- Ga3BP4 (space group P-4m2), +0.75% biaxial strain in the (001) plane: r2SCAN (remark: without LO-TO splitting) ω_max(Γ) 640 cm-1
- rhombohedral HgCd4SSe4 (space group R3m), with the lattice vectors of HgZn4SSe4: r2SCAN (remark: without LO-TO splitting) ω_max(Γ) 349 cm-1